{"formula": "CsKMgPb", "sg": "P21/m", "xc": "PBEsol", "remark": "doubtful: the gap is so narrow that the bands may be crossed or inverted", "calculated VBM–CBM gap [eV]": 0.06}
{"formula": "ZrW2S2Se4", "sg": "P3m1", "xc": "HSE06+D3(BJ)", "calculated VBM–CBM gap [eV]": 0.00}
{"formula": "intermetallic MgIn2Ga", "sg": "I-4m2", "xc": "SCAN", "calculated VBM–CBM gap [eV]": 0.00}
{"formula": "SnZrS2Se2", "sg": "P3m1", "xc": "LDA", "calculated VBM–CBM gap [eV]": 0.42}
{"formula": "RbK2Tl3I6 (rubidium potassium thallium iodide)", "sg": "C2/m", "xc": "TASK", "calculated VBM–CBM gap [eV]": 5.03}
{"formula": "Ba5Bi2OSe", "sg": "P4/mmm", "xc": "TPSSh", "calculated VBM–CBM gap [eV]": 0.99}
{"formula": "FeBiO4 (iron bismuth oxide)", "sg": "I41/a", "case": "at 6 GPa", "xc": "HSE12", "calculated VBM–CBM gap [eV]": 0.00}
{"formula": "C2H8CdI2N4Te2", "sg": "P21/c", "xc": "PBEsol", "calculated VBM–CBM gap [eV]": 2.26}
{"formula": "MoCo3Si2 (molybdenum cobalt silicide)", "sg": "P4/mmm", "xc": "LDA", "calculated VBM–CBM gap [eV]": 0.00}
{"formula": "Zn2Sr4N2AsP", "sg": "Pm", "xc": "PBEsol", "calculated VBM–CBM gap [eV]": 0.72}
{"formula": "Mg4KPAs2", "sg": "P4/mmm", "case": "at 1 GPa", "xc": "r2SCAN", "calculated VBM–CBM gap [eV]": 1.47}
{"formula": "bcc argon", "sg": "Im-3m", "xc": "GW (G0W0@LDA)", "calculated VBM–CBM gap [eV]": 13.52, "measured": "Ar (fcc, Fm-3m): band gap 14.2 eV"}
{"formula": "intermetallic Fe6GaTl", "sg": "P4/mmm", "xc": "LDA (VWN)", "calculated VBM–CBM gap [eV]": 0.00}
{"formula": "intermetallic Au4Ag3", "sg": "Immm", "xc": "HSEsol", "calculated VBM–CBM gap [eV]": 0.00}
{"formula": "Ga2AlCu4BS8", "sg": "C2", "xc": "GLLB-SC", "calculated VBM–CBM gap [eV]": 2.94}
{"formula": "A15 IrTi3", "case": "uniaxially strained by +2.25% along [110]", "xc": "WC", "calculated VBM–CBM gap [eV]": 0.00, "measured": "unstrained IrTi3 (A15, Pm-3n): band gap 0 eV (a metal, no gap)"}